Calculated properties

[DD-PBE0 on HSE06 geometries] 4H-SiC [P6_3mc], complex formed by vanadium incorporated on the Si sublattice and the F interstitial, 4H polytype, charge -2, spin 1, on the hexagonal site of Si, about Cs symmetry, nucleus: Si with 1 F at 1.86 Å and 4 C at 1.88 to 1.95 Å, 3.08 Å from the atom with the most spin, mean of 2 alike (remark: the isotropic part lacks core polarization): ²⁹Si isotropic hyperfine coupling constant = -18.0 MHz, anisotropic part b of the silicon-29 hyperfine interaction (where A∥ = a + 2b) = -1.14 MHz
[PBEsol on HSE06 geometries] orthorhombic Si2N2O [Cmc2_1], Cr incorporated on the Si sublattice (Cr_{Si}), charge 0, spin 1, about C1 symmetry, nucleus: Si with 1 O at 1.62 Å and 3 N at 1.71 to 1.73 Å, 2.98 Å from the atom with the most spin, mean of 3 alike (remark: the isotropic part lacks core polarization): ²⁹Si isotropic hyperfine coupling constant = -13.5 MHz, anisotropic part b of the silicon-29 hyperfine interaction (where A∥ = a + 2b) = -1.05 MHz
[PBEsol on HSE06 geometries] Si, Se–Cl complex (Se_{Si}–Cl_{i}), charge 0, spin 1/2, about Cs symmetry, nucleus: Si with 1 Cl at 2.06 Å and 3 Si at 2.32 to 2.33 Å, 4.76 Å from the atom with the most spin (remark: probably depends on the cell's size; sensitive to the k-mesh; the isotropic part lacks core polarization): ²⁹Si isotropic hyperfine coupling constant = -16.3 MHz, anisotropic part b of the silicon-29 hyperfine interaction (where A∥ = a + 2b) = -0.92 MHz
[HSE06] α-quartz SiO2 [P3221], Zr on Si's site next to interstitial O, charge -1, spin 1/2, about C1 symmetry, nucleus: Si with 5 O at 1.66 to 1.79 Å, 1.79 Å from the atom with the most spin (remark: the isotropic part lacks core polarization): ²⁹Si isotropic hyperfine coupling constant = 42.4 MHz, anisotropic part b of the silicon-29 hyperfine interaction (where A∥ = a + 2b) = -1.28 MHz
[HSE06] β-Si3N4, Si–Si complex (Si_{N}–Si_{N}), charge -1, spin 1/2, on the N site with 3 Si at a mean 1.73 Å and the N site with 3 Si at a mean 1.73 Å, about C1 symmetry, nucleus: Si with 4 Si at 2.17 to 2.25 Å, part of the defect, 2.17 Å from the atom with the most spin (remark: this charge is never the stable one; the isotropic part lacks core polarization): ²⁹Si isotropic hyperfine coupling constant = -9.07 MHz, anisotropic part b of the silicon-29 hyperfine interaction (where A∥ = a + 2b) = -2.03 MHz